Computed values

- Ag$_{4}$Y$_{4}$SeS$_{3}$Te$_{4}$ (Pm): GGA-PBEsol hole mass (harmonic mean over directions) 0.739 m_e, shear modulus (Hill average) 18.66 GPa, Young's modulus (Hill average) 51.03 GPa, highest zone-centre vibration of the computed cell 290.6 cm⁻¹, energy of mixing from YAgSeTe and YAgSTe in the R-3m structure 3.616 meV/atom, Poisson's ratio (Hill average) 0.368
- W$_{4}$Zn$_{3}$MgO$_{16}$ (C2): r²SCAN (remark: doubtful) hole mass (harmonic mean over directions) 2.221 m_e
- Zn$_{2}$HgTe$_{3}$ (Cc): r²SCAN hole mass (harmonic mean over directions) 0.162 m_e
- Al$_{2}$MnV (F$\bar{4}$3m): r²SCAN hole mass (harmonic mean over directions) 0.511 m_e